* low-density amorphous InGaZnO$_{4}$ (5.24 g/cm³), O atom (neighbours Ga at 1.83 Å (which has 4 O), Ga at 1.89 Å (5 O), Ga at 1.95 Å (5 O)), undefected host, quenched structure no. 1, broadening width 1 eV, energies corrected to reproduce the experimental peak in ZnO: r2SCAN with a full core hole (remark: not checked against measurements; a learned potential made the glass) peak cross-section of the O K-edge absorption (1st of 4 peaks) 1.25 Mb, peak cross-section of the O K-edge absorption (2nd of 4 peaks) 0.83 Mb, peak cross-section of the O K-edge absorption (3rd of 4 peaks) 0.80 Mb, peak cross-section of the O K-edge absorption (4th of 4 peaks) 0.77 Mb